DFT results

When the (001) LuSn<sub>2</sub> surface [Cmcm] (8.5 Å film) is calculated with r²SCAN+SOC, the E<sub>vac</sub> − E<sub>F</sub> is 4.0 eV.
We ran GGA-PBEsol on MoCo<sub>2</sub>Ni [I-4m2] and found that its longitudinal wave velocity of the polycrystalline aggregate is 6.629 km/s, its aggregate shear-wave velocity V<sub>S</sub> is 3.565 km/s and its Debye temperature derived from elastic moduli is 528.1 K.
We ran HISS on Ba8Pt2Pd3 [C2/m] and found that its mean density of states in a window of roughly ±0.4 eV centred on E<sub>F</sub> is 0.448 states/eV per atom.
We ran WC on the (100) surface of Ga4AlSb5 [I-4] (14.5 Å film) (remark: doubtful: it includes the strain energy of another functional's geometry) and found that its surface energy σ is 0.7 J/m2.
When the (100) alpha-cristobalite germania surface (7.5 Å film) is calculated with HSE06 hybrid DFT, the surface energy σ is 0.4 J/m2.
We ran PBEsol+D3(BJ) on Li12Cu3Se2Br13 [Cm] (far pair) (remark: doubtful: the moment doesn't fit the electron count, so bands are partly filled on this k-mesh) and found that its net spin magnetic moment per cell is 0.821 μ_B and its max. atomic spin moment m<sub>s</sub> is 0.381 μ_B.
When the (11-20) ordered W<sub>0.5</sub>Mo<sub>0.5</sub>AlN<sub>2</sub> surface [P3m1] (6.0 Å film) is calculated with r²SCAN+SOC, the E<sub>vac</sub> − E<sub>CBM</sub> is 3.5 eV.
When the (11-20) HfTaVC<sub>2</sub> surface [R3m] (4.7 Å film) is calculated with GGA-PBEsol, the mean density of states in a window of roughly ±0.2 eV centred on E<sub>F</sub> is 0.585 states/eV per atom.
We ran r2SCAN meta-GGA on In<sub>2</sub>Ga<sub>5</sub>P<sub>2</sub>As<sub>5</sub> [Imm2] and found that its length of lattice vector a is 4.041 Å, its cell length b is 4.050 Å and its cell parameter along the c axis is 40.29 Å.
We ran r2SCAN meta-GGA on neutral V<sub>Sc</sub> (site 2 of 3) in Sc<sub>5</sub>As<sub>4</sub>Se [Immm] (30-atom cell, from the pure elements) and found that its E<sub>f</sub> is 4.5 eV.
We ran BEEF-vdW on the (010) TiTa<sub>2</sub>Se<sub>4</sub> surface [C2/m] (8.5 Å film) and found that its E<sub>vac</sub> − E<sub>F</sub> is 4.5 eV.
We ran DFT-LDA on S substituting for N (next to 1 Al, 1 Ge and 2 Mg) in MgAl2GeN4 [Pm] (1 in 16) (remark: doubtful: it includes the strain energy of another functional's geometry) and found that its substitution energy is 3.2 eV.
We ran PBEsol+SOC on Zr<sub>Ru</sub> in RuAl<sub>2</sub> [I4/mmm] (1 in 9) (remark: doubtful: the moment doesn't fit the electron count, so bands are partly filled on this k-mesh) and found that its calculated energy gap between occupied and unoccupied states is 0.000 eV.
When neutral Cu<sub>i</sub> in CsBiO<sub>2</sub> [C2/c] (32-atom cell) is calculated with DFT-LDA, the net spin magnetic moment per cell is 1 μ_B and the max. atomic spin moment m<sub>s</sub> is 0.552 μ_B.
When a free-standing 2D crystal of AgP<sub>2</sub>VS<sub>6</sub> is calculated with DFT-LDA (remark: not the ground state; doubtful: it includes the strain energy of another functional's geometry), the formation energy is -0.4 eV/atom.
We ran r2SCAN meta-GGA on the (001) VW<sub>2</sub> surface [I4/mmm] (18.5 Å film) and found that its E<sub>vac</sub> − E<sub>F</sub> is 4.2 eV.
We ran r²SCAN+SOC on Zr<sub>6</sub>GeBi<sub>2</sub> [P-62m] (remark: doubtful: it includes the strain energy of another functional's geometry) and found that its formation energy is -0.6 eV/atom.
When Hg<sub>Bi</sub> in eulytine (bismuth orthosilicate) (1 in 8) is calculated with GGA-PBEsol (remark: doubtful), the substitution energy is 4.4 eV.
We ran r2SCAN meta-GGA on VWMo2Si8 [Cmm2] and found that its formation energy is -0.4 eV/atom.
When Cd<sub>Al</sub> (site 1 of 2) in SrAl<sub>4</sub>O<sub>7</sub> (strontium dialuminate) [C2/c] (1 in 16) is calculated with HSE06 hybrid DFT, the length of lattice vector a is 13.20 Å, the cell length b is 9.172 Å, the cell parameter along the c axis is 5.536 Å, the mean dopant–neighbour distance over the 4 closest atoms is 2.146 Å and the lattice volume change on a per-atom basis is 2.577 %.
When C<sub>B</sub> in BaIr<sub>2</sub>B<sub>2</sub> [I4/mmm] (1 in 10) is calculated with vdW-DF (remark: doubtful: it includes the strain energy of another functional's geometry), the substitution energy is 1.7 eV.
When a free-standing 2D crystal of SbSeCl [R-3m] (1 layer) is calculated with r²SCAN+D4, the cleavage energy E<sub>cl</sub> is 0.2 J/m2.
We ran GGA-PBEsol on neutral Sc<sub>Rh</sub> in Sc<sub>3</sub>RhGa<sub>2</sub> [P4/mmm] (24-atom cell, from the pure elements) and found that its E<sub>f</sub> is 2.9 eV.
We ran MS0 on Mg<sub>Cd</sub> in sphalerite-type cadmium selenide (1 in 16) and found that its calculated largest energy gap near the Fermi level is 1.101 eV and its calculated energy gap between occupied and unoccupied states is 1.101 eV. Measurements on undoped CdSe (sphalerite, F-43m) find a band gap of 1.7 eV (300 K, direct).
When neutral Cu<sub>i</sub> in Mn<sub>2</sub>ZnO<sub>6</sub> [P-31m] (27-atom cell, from the pure elements) is calculated with MS-PBEl (remark: doubtful: it includes the strain energy of another functional's geometry), the E<sub>f</sub> is -1.1 eV.
We ran PBEsol+D3 on 2H-tin(IV) sulfide [P-3m1] and found that its electron band mass is 0.31 m_e.
When CoNiInSb [Pmma] is calculated with r²SCAN+rVV10, the mean density of states in a window of roughly ±0.4 eV centred on E<sub>F</sub> is 0.541 states/eV per atom, the spin polarization around the Fermi energy is -19.15 % and the max. atomic spin moment m<sub>s</sub> is 1.313 μ_B.
When the (100) ordered FrBr<sub>0.8</sub>I<sub>0.2</sub> surface [Immm] (10.5 Å film) is calculated with HSEsol, the calculated E<sub>g</sub> (direct) is 4.136 eV.
When the (100) Rh<sub>2</sub>Ge surface [Pnma] (8.1 Å film) is calculated with PET-OMat-S (machine-learned potential), the surface energy σ is 1.7 J/m2.
When Ti<sub>2</sub>Al<sub>3</sub>Pt<sub>3</sub> [Pmmn] is calculated with GGA-PBEsol, the calculated E<sub>gap</sub> is 0.0 eV.
When Fe substituting for Mn in YbMnSb2 [P4/nmm] (1 in 8) is calculated with GGA-PBEsol (remark: doubtful), the net spin magnetic moment per cell is 0.483 μ_B and the max. atomic spin moment m<sub>s</sub> is 3.233 μ_B.
When Ru<sub>Ti</sub> in 211 MAX phase Ti<sub>2</sub>AlC (1 in 16) is calculated with SevenNet-l3i5 (machine-learned potential), the substitution energy is 1.3 eV.